Simulation summary

bare, unpassivated (110) RuAl, surface Ru atom (bonded to 6 Al and 4 Ru, and to Cl and Al of the adsorbate; 0.1 Å above the adsorbate-free surface's top heavy atom) beside reacted AlMeCl2 (split into CH3AlCl (on Ru) and Cl (on Al and Ru)), adsorbate coverage of 1.00 per nm² | r2SCAN+rVV10 (remark: other products may be lower) | distance from Ru to its nearest bonded Al neighbour 2.55 Å | maximum bond distance r_max(Ru–Al) 2.69 Å | Ru-Ru bond length (min) 2.93 Å | max. Ru-Ru bond distance 3.14 Å | surface–adsorbate Ru–Cl bond length 2.50 Å | surface–adsorbate Ru–Al bond length 2.65 Å